First-principles data

According to PBE0-D3(BJ), the gas-phase reaction FeCpMe(CO)2 → FeMe(CO)2 + Cp (remark: not checked against measurements; a ground state's spin is unsure) has a bond dissociation enthalpy at 298 K of 332.3 kJ/mol and a reaction entropy at 298 K and 1 bar of 260 J/(mol K).
According to DFT (r2SCAN), a Zn atom (bonded to 4 O; 3.53 Å from the defect) at an O vacancy holding one H (charge -1; as H on metal; the missing O was bonded to 4 Zn; nearest metals Zn at 1.9 Å, Zn at 2.1 Å, Zn at 2.1 Å, Zn at 2.8 Å and Zn at 3.0 Å) in non-crystalline In–Ga–Zn oxide with [In]:[Ga]:[Zn] = 1:1:4 (remark: such values missed their lab check; a learned potential made the glass; it may ionize in a larger cell; metals trap two of the electrons, and in HSE06 such forms are almost never as stable as charge +1) has a quadrupole coupling C_Q of ⁶⁷Zn of 26.7 MHz and a field-gradient asymmetry η of 0.45.
According to DFT (r2SCAN), interstitial hydrogen in amorphous indium gallium oxide (In:Ga = 1:2) (OH species in charge state -1, O–Ga bond length 1.94 Å, O–In bond length 2.13 Å, nonbonded H···O 1.72 Å to the next O) (remark: a learned potential made the glass; this method's wavenumbers just missed their lab check) has a harmonic O-H stretch wavenumber of 3314 cm-1, a O-H bond length of 0.984 Å and a Bader charge of H of 0.62 e.
At the DFT (r2SCAN) level, an In atom (bonded to 6 O; 3.55 Å from the defect) at an O vacancy holding one H (charge -1; as H on metal; the missing O was bonded to 2 In, 1 Ga and 1 Zn; nearest metals Ga at 1.8 Å, Zn at 1.9 Å, In at 2.3 Å, In at 3.5 Å and In at 3.6 Å) in amorphous InGaZnO4 (cooled at 270 K/ps) (remark: not checked against measurements; a learned potential made the glass; metals trap two of the electrons, and in HSE06 such forms are almost never as stable as charge +1; includes a lasting rearrangement of the glass; without the cell's charged background, about 0.2 eV higher per unit of positive charge; with the core hole its sign may differ) shows an initial-state In 1s binding-energy shift (relative to its element's mean in the defect-free film) of 0.06 eV and an initial-state In 1s binding-energy shift (relative to the same atom without the defect) of 0.24 eV.
At the r2SCAN+rVV10//rev-vdW-DF2 level, the cyclo-CCCH2CH2CH(O)CCHCH2 adsorption structure on Ir(211) (remark: the same calculation in rev-vdW-DF2 missed its lab check) shows a formation energy (against H2O(g), CH4(g) and H2(g)) of 7.51 eV.
At the rev-vdW-DF2 level, P in place of one Al atom 2.4 Å below the Al(111) surface (remark: this method missed its lab check on pure metals) shows a substitution energy (P taken from gaseous PH3 minus 3/2 H2, Al returned to solid Al) of 0.07 eV and a segregation energy (from the like site 4.7 Å deep, negative if this site is favored) of -0.01 eV.
According to HSE06-D3//r2SCAN+rVV10, 1,2,4-triazole adsorbed on Si(100)-(2×1), with one OH and one H on each dimer, and every OH on the same side of the row (not dissociated, surface concentration 0.85E14 cm-2) (remark: not checked against measurements) has an adsorption energy (negative if bound) of -0.88 eV.
According to DFT (r2SCAN), an O atom (bonded to 2 Ga; to 2 Ga and 1 Zn without the defect; 1.47 Å from the defect) at interstitial H (charge -1; as a hydroxyl; nearest metals Zn at 2.2 Å, Ga at 2.5 Å, Ga at 2.7 Å, In at 2.8 Å and Ga at 3.0 Å) in amorphous In-Ga-Zn oxide (In:Ga:Zn = 1:3:2) (remark: such values missed their lab check; a learned potential made the glass; it may ionize in a larger cell; metals trap two of the electrons, and in HSE06 such forms are almost never as stable as charge +1; includes a lasting rearrangement of the glass; the sign means little, as η is near 1) has a quadrupole coupling C_Q of ¹⁷O of -4.77 MHz and a field-gradient asymmetry η of 0.97.
At the RPBE//rev-vdW-DF2 level, RhCp(CO)2 adsorbed on Al/Rh-terminated RhAl(110) (remark: the same calculation in rev-vdW-DF2 missed its lab check on binding energies) shows a harmonic free energy of adsorption at 10 Pa (200 °C) of 0.40 eV, a harmonic free energy of adsorption at 10 Pa (300 °C) of 0.69 eV and a harmonic free energy of adsorption at 10 Pa (400 °C) of 0.98 eV.
At the DFT (PBEsol) level, polar orthorhombic (Pca21) ZrO2 with Ba on 3.12% of the cation sites and compensating vacancies on 1.56% of the O sites (stress-free, one quasi-random Zr31BaO63 cell, lowest unconstrained path found for polarization reversal in 32 formula units) (remark: not checked against measurements) shows a switching barrier of 43.5 meV per formula unit.
According to r2SCAN+rVV10, wurtzite Al0.75Sc0.25N:Ca (18.8% of cation sites) with compensating N vacancies (6.25% of N sites) (zero external stress, random alloy modelled by one Al27Sc12Ca9N45 SQS, no domain walls) (remark: not checked against measurements) has an elastic constant C11 of 203 GPa, an elastic constant C12 of 123 GPa, an elastic constant C13 of 107 GPa, an elastic constant C33 of 148 GPa and an elastic constant C44 of 101 GPa.
According to PBEsol ΔSCF on r2SCAN geometries, an O atom (bonded to 2 Si at 1.62 to 1.64 Å with an angle of 132°; 3.7 Å into the amorphous SiO2 from the electrode's outer plane) in a stack of SiO2 (amorphous) between the (111) faces of two platinum electrodes (remark: atoms' shifts narrowly missed their lab check; one small model of the interface; the stack has a lower, rebuilt form; the shift's zero is unsure by a few tenths of an eV) has a core-level O 1s binding-energy shift (relative to the mean line 3 to 5.5 Å from the metal in the amorphous SiO2) of -0.42 eV, an initial-state part of the O 1s shift (relative to the mean line 3 to 5.5 Å from the metal in the amorphous SiO2) of -0.13 eV and a final-state (screening) part of the O 1s shift (relative to the mean line 3 to 5.5 Å from the metal in the amorphous SiO2) of -0.29 eV.